Q: What does PBEsol give for the (101) surface of tetragonal Rb2TeCl6 in I4/m (5.9 Å thick film)?
A: The electron affinity is 3.5 eV.

Task: estimate the HISS+SOC result for the (100) surface of tetragonal ordered InAs0.2Sb0.8 in I-4 (5.1 Å thick film).
Answer: electron affinity 4.2 eV

Task: estimate the HSEsol result for the (100) surface of BeCd2SeTe2 in Imm2 (8.4 Å film).
Answer: electron affinity 3.5 eV

Task: estimate the r2SCAN+SOC result for the (110) surface of cubic SrGeF6 in Fm-3m (5.9 Å thick film).
Answer: electron affinity 2.4 eV

Q: What does SCAN give for a sheet of Sb2S3 in P-1 (1 layer)?
A: The electron affinity is 3.2 eV.

Task: estimate the PBEsol result for the (110) surface of orthorhombic Bi2MgBa2 in Cmc21 (14.4 Å thick film).
Answer: electron affinity 2.3 eV

Q: What does PBEsol give for the (001) surface of tetragonal Tl2BeGeTe4 in I-42m (6.5 Å thick film)?
A: The electron affinity is 4.5 eV.

Task: estimate the PBEsol result for the (110) surface of Fr5Br2I3 in C2/m (20.3 Å film).
Answer: electron affinity 1.9 eV

Task: estimate the HSE06 result for the (110) surface of cubic RhKRb2F6 in Fm-3m (9.4 Å thick film).
Answer: electron affinity 1.8 eV

Task: estimate the WC result for the (11-20) surface of GeHfO3 in R3m (11.5 Å film).
Answer: electron affinity 2.6 eV

Task: estimate the r2SCAN+D3(BJ) result for a sheet of CuGeO3 in C2/m (1 layer) (remark: not the ground state).
Answer: electron affinity 5.7 eV

Q: What does optB86b-vdW give for a sheet of AsS2 in C2 (1 layer)?
A: The electron affinity is 3.6 eV.

Task: estimate the HISS result for a sheet of monoclinic Mo2SSe2Te in Cm (1-layer slab) (remark: doubtful).
Answer: electron affinity 3.9 eV

Q: What does PBEsol give for a (010) film of CaO3 (roughly 9 Å in thickness, outermost O sites occupied by S)?
A: The electron affinity is 3.9 eV.

Task: estimate the r²SCAN result for the (11-20) surface of rhombohedral Cd4MgSe2Te3 in R3m (6.7 Å thick film).
Answer: electron affinity 3.7 eV

Q: What does r2SCAN+D3(BJ) give for a sheet of monoclinic WMgO4 in C2/c (2-layer)?
A: The electron affinity is 4.5 eV.